Computed values

With HSE, we obtain for BaSrTe₂ in R3̄m (+3% uniaxial strain parallel to [112̄0]) a computed smallest direct gap of 2.868 eV, an energy relative to the unstrained cell of 4.433 meV/atom and a uniaxial stress, positive in tension of 1.192 GPa. Calculations on Pt₅AuIn₂ in I4/mmm with GGA-PBEsol yield a resistivity at 300 K of 21.1 μΩ cm. Calculations on WTiRuNi in Pmmm with HISS yield a density of states within about 0.2 eV of the Fermi level of 0.632 states/eV per atom and a mean Fermi velocity of 5.341 10⁵ m/s. With HISS, we obtain for VAg in P4/nmm a lowest optical phonon at the zone centre (negative if imaginary) of -67.14 cm⁻¹. Calculations on Cs₃TeH in Pm3̄m with HSE yield a density of 4.205 g/cm³, a mean distance to the nearest neighbour of 3.209 Å, a lattice constant a of 5.927 Å and a mean distance from the Cs site to its 2 nearest neighbours of 2.964 Å. With DFT-LDA, we obtain for ZrMoN₂ in Amm2 (remark: doubtful: it includes the strain energy of another functional's geometry) a formation energy of -1.58 eV/atom. With MACE-MPA-0 (machine-learned potential), we obtain for TaNb₃W₂Mo₂ in I4mm a formation energy of -0.10 eV/atom. With PET-MAD-S 1.6 (machine-learned potential), we obtain for TaW₂MoAs₄ in Amm2 a bulk modulus of 186 GPa. With r²SCAN, we obtain for GaAlTe2 in Pnma a hole mass (harmonic mean over directions) of 0.869 m_e. With r²SCAN, we obtain for ScGaZnO₄ in R3m a density of 5.141 g/cm³, a mean distance to the nearest neighbour of 1.964 Å, a lattice constant a of 3.271 Å, a lattice constant c of 25.52 Å and a mean distance from the Sc site to its 6 nearest neighbours of 2.139 Å. Calculations on PGaSO₆ in P312 with DFT-LDA yield an electron effective mass of 0.58 m_e. Calculations on SrAg₅ in F4̄3m with HSE (remark: without LO-TO splitting) yield a highest zone-center phonon of 201 cm-1. Calculations on Ga₃AlN₃As in Cm with r²SCAN yield a density of states within about 0.2 eV of the Fermi level of 0.033 states/eV per atom. Calculations on SnGeSeTe in P2₁/m (+1% uniaxial strain parallel to [010]) with r²SCAN+rVV10 (remark: without LO-TO splitting) yield a highest zone-center phonon of 204 cm-1. With HSE, we obtain for Ti2TaAl5 in I4/mmm a computed band gap of 0.00 eV. Calculations on Al₂SeSCl₂ in Pm with SG4 yield a computed band gap of 3.43 eV.